Simulation summary

Cs₂ClBr (space group Fm3̄m) by DFT-PBEsol => lattice constant a 8.332 Å, density 4.377 g/cm³, mean distance to the nearest neighbour 3.608 Å
GaAlP2 (space group Cm) by DFT-r2SCAN => hole mass (harmonic mean over directions) 0.370 m_e
Ti₃CaBa₂O₉ (space group P3̄m1), in the Ba₂SrTi₃O₉ lattice by DFT-PBEsol (remark: doubtful) => hole mass (harmonic mean over directions) 1.153 m_e
Zn₅Mg₃O₈ (space group P3m1), shear strain of +4.5% between the [112̄0] and [0001] directions by DFT-PBE => computed band gap 1.3 eV